[DFT-r2SCAN] tantalum monoarsenide [I41md], As-site W, doped with 25% tungsten: lattice parameter c = 10.69 Å, mean dopant–neighbour distance over the 6 closest atoms = 2.645 Å, relative change in mean atomic volume = 0.632 %
[r²SCAN+rVV10] Sn2As2Se5 [P-3m1], S substituting for Se (next to 3 As), 1 in 20 (remark: doubtful: the cells may differ in a second way, such as a distortion that only some of them made, so their differences needn't come from the stated change): lattice parameter c = 16.32 Å, relative change in mean atomic volume = -0.089 %
[DFT-r2SCAN] InAlPSb [Pmm2], In-site Sn (site 3 of 3), on 1 of 6 sublattice sites (remark: doubtful): lattice parameter c = 17.95 Å, mean dopant–neighbour distance over the 4 closest atoms = 2.718 Å
[DFT-r2SCAN] Hf3AuCu2Zn3 [P31m] (remark: doubtful): lattice parameter c = 3.521 Å
[DFT-r2SCAN] kotulskite (PdTe) [P63/mmc], Bi substituting for Pd, 12.5% Bi: lattice parameter c = 5.862 Å, mean dopant–neighbour distance over the 8 closest atoms = 3.117 Å, relative change in mean atomic volume = 7.983 %
[DFT-PBEsol] SrPuO4 [R-3m], Pu-site Nb, on 1 of 4 sublattice sites: lattice parameter c = 17.60 Å, mean dopant–neighbour distance over the 2 closest atoms = 1.883 Å, relative change in mean atomic volume = 5.348 %
[DFT-HSE06] HfNiSi [R-3m], Hf-site Zr (10-fold site), doped with 25% zirconium (remark: doubtful): lattice parameter c = 40.48 Å
[DFT-r2SCAN] Fe2PtPdSi2 [P4mm], Fe-site Os, on 1 of 8 sublattice sites: lattice parameter c = 6.293 Å, mean dopant–neighbour distance over the 8 closest atoms = 2.507 Å, relative change in mean atomic volume = 2.265 %